Task: estimate the PBEsol result for Nb<sub>2</sub>PtAl<sub>3</sub> (R-3m, no. 166).
Answer: electronic DOS in a window of about ±0.2 eV centered on the Fermi energy 0.488 states/eV per atom

Task: estimate the vdW-DF result for TaCoIr (Cmcm, no. 63) (constrained to the TaCoNi lattice).
Answer: electronic DOS in a window of about ±0.2 eV centered on the Fermi energy 0.778 states/eV per atom